Calculated properties

[rev-vdW-DF2] BS (P-3m1): strong optical absorption onset E_onset at 10 μm⁻¹ = 3.728 eV, R(589 nm) = 21.92 %, refractive index at 589 nm = 2.761, k (589 nm) = 0.000, refractive index at 193 nm = 3.357, k (193 nm) = 2.479
[PET-MAD-S 1.6+D3(BJ) (machine-learned potential)] C38H22 (P21/c), at a pressure of 2 GPa (remark: without LO-TO splitting): top zone-centre optical mode = 3219 cm⁻¹
[AM05] Ca2PtRhSi2 (P21/m): theoretical E_g = 0.00 eV
[MS-PBEl] TiCr5Ga2 (P-4m2), -1.5% [100] uniaxial strain: DOS within ~0.2 eV of E_F = 0.560 states/eV per atom